{"compound": "WTaAs2", "space_group": "Pmc21, no. 26", "system": "1/1 SL", "method": "MS-PBEl", "average DOS within approximately ±0.4 eV of the Fermi level [states/eV per atom]": 0.425}
{"compound": "InCdZn2Ca2Ba", "space_group": "R-3m, no. 166", "system": "2/2 SL", "method": "r²SCAN", "atomic volume [Å³ per atom]": 30}
{"compound": "La2PdPtGe4", "space_group": "Amm2", "system": "1 + 1 superlattice", "method": "r²SCAN", "average nearest-neighbor distance around Pd (CN = 5) [Å]": 2.519}
{"compound": "Pt2CoMnFe4", "space_group": "P-6m2, no. 187", "system": "1/1 SL", "method": "optB88-vdW", "remark": "doubtful", "atomic volume [Å³ per atom]": 13}
{"compound": "ZnRbP", "space_group": "P63/mmc, no. 194", "method": "PBEsol", "conduction-band effective mass [m_0]": 0.14}
{"compound": "Zn3Ta", "space_group": "P-6m2, no. 187", "method": "r2SCAN+SOC", "average DOS within approximately ±0.4 eV of the Fermi level [states/eV per atom]": 0.477}
{"compound": "CoIrSc2", "space_group": "Fm-3m, no. 225", "method": "r²SCAN", "E_f [eV per atom]": -0.8}
{"compound": "ordered Mg0.5Cd0.5Te", "space_group": "P4/mmm, no. 123", "method": "PET-OMAD-S (machine-learned potential)", "atomic volume [Å³ per atom]": 26}